First-principles data

Within r²SCAN+rVV10, RbAuTe (Pmma) is found to have a theoretical electronic band gap of 1.17 eV.

Measurements on Ni2B (tetragonal, I4/mcm) find a formation enthalpy of -63.8 kJ/mol (298 K). Within r2SCAN, Ni2B (Fm-3m) is found to have a formation enthalpy of -0.25 eV atom⁻¹.